harmonic transition-state theory on rev-vdW-DF2 run on the reaction Ru(CH2CHCHCH2)* → Ru(CH2CHCHCH)* + H* on Ru(0001) precovered with 11.8 O per nm², 1.02 nm² cell (remark: this method missed its lab check on clean surfaces' barriers; the barrier may be too high, as the path starts above the reactants' lowest state) finished: base-10 logarithm of the forward reaction rate constant in s⁻¹ at 200 °C = 0.4, base-10 logarithm of the forward reaction rate constant in s⁻¹ at 300 °C = 2.5, base-10 logarithm of the forward reaction rate constant in s⁻¹ at 400 °C = 4.1, log10 of the reverse rate coefficient in s⁻¹ per surface site at 300 °C, for unit coverages of the reacting species = 8.8
r2SCAN run on orthorhombic ZrSi2 (zirconium disilicide) in Cmcm, substitutional germanium on the silicon site (GeSi), Si site, Wyckoff 4c, nearest neighbor Si, dNN = 2.39 Å finished: defect relaxation volume (216-site supercell) = 2.4 Å³, d_min(defect–Si) = 2.46 Å, Bader net charge of the germanium atom forming the defect = -0.94 e
binary-encounter-Bethe (BEB) theory on Hartree-Fock orbitals with an ωB97M-V threshold run on gaseous Zn(CF3)2, name: bis(trifluoromethyl)zinc (remark: not checked against measurements) finished: total electron-impact ionization cross section at 12 eV = 0.0451 Å², total electron-impact ionization cross section at 15 eV = 0.288 Å², total electron-impact ionization cross section at 20 eV = 1.05 Å², total electron-impact ionization cross section at 30 eV = 3.99 Å², total electron-impact ionization cross section at 50 eV = 7.81 Å², total electron-impact ionization cross section at 70 eV = 9.62 Å²
r2SCAN+rVV10 run on initially bare amorphous Al2O3, after adsorbing 0.9 HCl per nm², 1.11 nm² cell (remark: a rebuilt layer, which a real surface needn't reach; one patch of a glass that a learned potential made) finished: vacuum-referenced VBM of the slab's upper half = -7.50 eV, lowest empty level of the top half of the slab, measured from vacuum = -3.08 eV